DFT results

[DFT (r2SCAN)] AlB2P2As (I-4m2, #119), under biaxial strain of +1.5% in the (100) plane: theoretical band gap = 0.80 eV